Computed values

| Crystal | Space group | Case | Method | Remark | Result |
|---|---|---|---|---|---|
| In₇N₃As₃Sb | #44 | uniaxial strain ∥ [001]: -2.4% | r2SCAN+D3(BJ) | - | theoretical energy gap 0.00 eV |
| Au2S2IBr | P1 | - | revTPSS | doubtful: it includes the strain energy of another functional's geometry | E_mix (ref. AuSBr and AuSI, both P-1) -2.526 meV/atom |
| RuIr | #187 | - | HISS | - | electronic density of states near the Fermi level (within about 0.2 eV) 0.628 states/eV per atom; average Fermi velocity 7.439 10⁵ m/s |
| Bi₂Pd | #225 | - | PET-OMAD-S (machine-learned potential) | - | Hill-averaged shear modulus GH 19.02 GPa; polycrystalline Young's modulus (Hill) 52.71 GPa; elastic modulus C11 118.6 GPa; elastic modulus C12 55.74 GPa; elastic modulus C44 13.43 GPa; VRH Poisson's ratio 0.385 |
| Gd₂La₂ON₃ | #6 | - | SevenNet-l3i5 (machine-learned potential) | - | average volume per atom 16.7 Å³ per atom |
| CSi₃ | #187 | - | DFT (PBEsol) | - | K0 105 GPa |
| BiGaF6 | R-3 | +0.5% biaxial strain in the (11-20) plane | HSE06 hybrid DFT | - | lowest optical phonon frequency at Γ (imaginary shown as negative) 70.12 cm-1 |
| TaNbCS₂ | #12 | - | BEEF-vdW | - | electronic density of states near the Fermi level (within about 0.2 eV) 0.286 states/eV per atom |
| InGaS₃ | #36 | biaxially strained by +1.5% in the (010) plane, cell otherwise fixed | r2SCAN+D3(BJ) | - | lowest optical phonon frequency at Γ (imaginary shown as negative) 42.38 cm-1 |
| SiCl3 | R-3 | - | RS-DDH | - | theoretical smallest direct gap 8.566 eV |
| AgSn2 | I4/mcm | - | r2SCAN meta-GGA | doubtful: the k-mesh, or the interpolation on it, may be too coarse | average nearest-neighbour interatomic distance 2.971 Å; unit-cell parameter a 7.052 Å; lattice parameter c 5.720 Å |
| Ga4N2AsSb | Pmm2 | - | vdW-DF | - | electronic density of states near the Fermi level (within about 0.2 eV) 0.201 states/eV per atom |
| ordered In₀.₂₅Al₀.₇₅Sb₀.₂₅As₀.₇₅ | #156 | - | optB88-vdW | - | average volume per atom 26.7 Å³ per atom |
| ordered In₀.₂Ga₀.₈P₀.₄Sb₀.₆ | #160 | - | DFT (PBEsol) | - | lowest optical phonon frequency at Γ (imaginary shown as negative) 32.85 cm-1 |
| In₂Al₄P₃Sb₃ | #156 | (11-20)-plane biaxial strain: -1% | BEEF-vdW | - | E(ε) − E(0) 1.909 meV/atom; mean biaxial stress (tension positive) -1.130 GPa |
| PtZnGa | #189 | - | r2SCAN meta-GGA | - | crystallographic density Dx 11.94 g cm⁻³; average nearest-neighbour interatomic distance 2.592 Å; unit-cell parameter a 7.016 Å; lattice parameter c 3.233 Å; average Pt-site bond length (11 nearest neighbors) 2.746 Å |